| compound | case | functional | remark | potential energy (relative to the slab at rest and the projectile far away) [eV] |
|---|---|---|---|---|
| H-terminated Si(111) with 7.8 H per nm² replaced by Cl | one impact of a neutral 50 eV Ar atom, 0° incidence, line of flight 1.72 Å from Cl located 2.1 Å above the top and 1.72 Å from Si located at the top, surface temperature 0 K, at the frame of greatest force on the projectile | PBEsol on r2SCAN geometries | not checked against measurements; one trajectory, not a mean | 24.84 |
| uncovered (-111) face of HfO2 in the monoclinic phase | one impact of a neutral 50 eV Xe atom, 0° incidence, aim 0.1 Å from the highest Hf atom, line of flight 1.69 Å from O at 0 Å and 0.10 Å from Hf at −0.9 Å relative to the top, T_slab = 0 K, at F_max on the projectile | HSE06 on r2SCAN geometries | not checked against measurements; one trajectory, not a mean | 31.15 |
| reconstructed amorphous SiO2 with F | one impact of a neutral 25 eV Ar atom, incident along the normal, aimed at a point 0.1 Å from the highest atom, which is F, on a line that passes 0.10 Å from F 0.8 Å above the top and 1.02 Å from Si 0.4 Å below the top, slab at 0 K, at the moment of the greatest force on the projectile | r2SCAN+rVV10 on r2SCAN geometries | not checked against measurements; one trajectory, not a mean; a learned potential made the glass | 10.11 |